an O vacancy with added N near the interface of amorphous Al2O3 on amorphous InGaZnO4, 1.6 Å into the amorphous InGaZnO4 from interface 2 by HSE06 (remark: one site in one model; includes a wider rearrangement of the stack; not checked against measurements) => energy released on binding a free N atom, with the defect in charge state +1 both before and after 2.95 eV
an O vacancy with added N near the interface of amorphous HfO2 on amorphous InGa3Zn2O8, 6.3 Å into the amorphous InGa3Zn2O8 from interface 1 by HSE06 (remark: one site in one model; not checked against measurements) => energy released on binding a free N atom, with the defect in charge state +1 both before and after 4.36 eV, energy released on binding a free N atom, with the defect in charge state 0 both before and after 4.07 eV, N binding energy with EF at the conduction band edge of a-InGa3Zn2O8 (free-atom reference, positive = bound) 5.18 eV
an O vacancy with added N near the interface of amorphous Al2O3 on amorphous InGa3Zn2O8, 5.2 Å into the amorphous Al2O3 from interface 1 by HSE06 (remark: one site in one model; a lower structure may be missing; not checked against measurements) => energy released on binding a free N atom, with the defect in charge state +2 both before and after 2.31 eV, binding energy Eb referenced to an isolated N atom, positive for a bound state, for the Fermi level at the valence band maximum of amorphous InGa3Zn2O8 3.88 eV, energy required to remove the N atom to a free atom, with the Fermi level at midgap of amorphous InGa3Zn2O8 2.45 eV, N binding energy with EF at the conduction band edge of a-InGa3Zn2O8 (free-atom reference, positive = bound) 5.19 eV
near-interfacial V_O defect with one N atom added, a-SiO2 on a-InGaZnO4, 6.4 Å from interface 1 on the amorphous InGaZnO4 side by HSE06 (remark: one site in one model; a nearby site is lower; a lower state of another sort isn't counted; a lower structure may be missing; includes a wider rearrangement of the stack; an unsure charge correction; not checked against measurements) => binding energy Eb referenced to an isolated N atom, positive for a bound state, for the Fermi level at the valence band maximum of amorphous InGaZnO4 7.88 eV, energy required to remove the N atom to a free atom, with the Fermi level at midgap of amorphous InGaZnO4 5.26 eV